3C-SiC (F-43m) with V on 3.12% of the C sites (1.5×10²¹ cm⁻³), periodic array of neutral dopants, at the undoped r2SCAN lattice, site symmetry 3m, no spin-orbit coupling
functional: LAK on r2SCAN geometries
remark: not checked against measurements; the valence band edge is ill-defined
calculated mean energy of the minority-spin V d level in the gap (above the valence band edge): 0.880 eV
calculated bottom of the minority-spin V d level in the gap (above the valence band edge): 0.69 eV
calculated top of the minority-spin V d level in the gap (above the valence band edge): 1.01 eV
filling of the minority-spin V d level in the gap: 100 %
share on V of the minority-spin V d level in the gap: 42 %